Q: What does r2SCAN+rVV10 give for a free-standing (001) film of 6 cation layers cut from polar orthorhombic (Pca21) HfO2 (polar axis c, in-plane lattice relaxed, with areas as cut, with 1 × (OH⁻ added on the positive face and H⁺ added on the negative face) per 26 Å² cell) (remark: not checked against measurements; sensitive to the arrangement of H)?
A: The electron potential energy in vacuum outside the positive polar surface minus that outside the negative one is 0.11 eV.

Task: estimate the LDA on r2SCAN+rVV10 geometries result for a free-standing (101) film of 8 cation layers cut from polar orthorhombic (Pca21) ZrO2 (polar axis c, with 1 × (NH2⁻ added on the positive face and H⁺ added on the negative face) per 37 Å² cell) (remark: not checked against measurements; sensitive to the arrangement of H).
Answer: electron potential energy in vacuum outside the positive polar surface minus that outside the negative one 0.10 eV

Q: What does LDA on r2SCAN+rVV10 geometries give for a polar o-phase (Pca21) Hf0.5Zr0.5O2 (111) film with 5 layers of metal ions and vacuum on both sides (c as the polar axis, Hf and Zr alternating plane by plane, 45 Å² slab cell carrying 1 added F⁻ on its positive face and the same number of added H⁺ on its negative face) (remark: not checked against measurements; sensitive to the arrangement of H)?
A: The electron potential energy in vacuum outside the positive polar surface minus that outside the negative one is 1.14 eV.